Ni₃Mg (#194) was studied in HSE06, where its density of states within about 0.2 eV of the Fermi energy equals 0.348 states/eV per atom, its degree of spin polarisation around EF equals -50.12 % and its maximum site-projected spin moment equals 0.645 μB.
The (112̄0) surface of Al₂Cu₃Pt₂ (#160) (film 6.9 angstroms in thickness) was studied in BEEF-vdW, where its density of states within about 0.2 eV of the Fermi energy equals 0.507 states/eV per atom.
The (100) surface of Y2Pt2In (P4/mbm) (7.7 Å film) was studied in PBEsol (remark: doubtful), where its density of states within about 0.2 eV of the Fermi energy equals 0.696 states/eV per atom.
Within r2SCAN, the (101̄0) surface of D019 InNi₃ (film 9.1 angstroms in thickness) is found to have a density of states within about 0.2 eV of the Fermi energy of 0.847 states/eV per atom, a degree of spin polarisation around EF of -38.20 % and a maximum site-projected spin moment of 0.588 μB.